Calculated properties

Zr₂Ni₁₂Si₇ (P3̄, trigonal), Zn at the Si position (6-fold site), 1 in every 14 substituted / DFT (PBEsol) / ΔE_sub: 1.00 eV
KCu3Se2 (C2/m), Ni substituting for Cu (9-fold site), 1 in 18 / r2SCAN meta-GGA / ΔE_sub: 0.47 eV
Fe₂TlSe₂ (I4/mmm, tetragonal), Co at the Fe position, 1 in every 10 substituted / WC (remark: doubtful: it includes the strain energy of another functional's geometry) / ΔE_sub: 0.25 eV
Ba₂Hg (I4/mmm, tetragonal), In at the Hg position, 1 in every 9 substituted / N12 / ΔE_sub: 0.17 eV